MgCd3S3Se (P3m1), at 3 GPa by DFT-LDA (remark: without LO-TO splitting) -> highest-frequency Γ mode without LO–TO splitting 355 cm⁻¹
Na3Au2Br (P4/mmm) by MACE-MPA-0 (machine-learned potential) (remark: without LO-TO splitting) -> highest-frequency Γ mode without LO–TO splitting 182 cm⁻¹
Sc3Ru2Au (P4/mmm) by DFT (PBEsol) -> average volume per atom 16.8 A^3/atom
Au3AgBi2 (I4/mmm) by r2SCAN meta-GGA -> E_f 0.10 eV/atom